compound, space group, case, method, result
HfFe2, Fd-3m, spins alternating (001) planes, DFT (r2SCAN), density of states within about 0.2 eV of the Fermi level 0.992 states/eV per atom; largest spin moment on one atom 1.558 μB
MoReS4, -, "free-standing 2D crystal, +0.8% equibiaxial in-plane strain", PW91+SOC, density of states within about 0.2 eV of the Fermi level 0.580 states/eV per atom
YAuOSe, R3m, -, DFT (LDA), density of states within about 0.2 eV of the Fermi level 0.237 states/eV per atom; mean Fermi velocity 2.619 10⁵ m/s
ZrTa3AlC5, R3m, under uniaxial strain of -2.25% in the [0001] direction, DFT (PBEsol), density of states within about 0.2 eV of the Fermi level 0.226 states/eV per atom